First-principles data

Task: estimate the r2SCAN with spin–orbit coupling result for RbLi2P (space group Pmmn).
Answer: valence spin splitting 0.00 meV, valence spin splitting coefficient α 0.00 eV Å, conduction spin splitting 0.00 meV and conduction spin splitting coefficient α 0.00 eV Å

Task: estimate the r2SCAN with spin–orbit coupling result for matlockite-type calcium hydride bromide.
Answer: valence spin splitting 0.00 meV, valence spin splitting coefficient α 0.00 eV Å, conduction spin splitting 0.00 meV and conduction spin splitting coefficient α 0.00 eV Å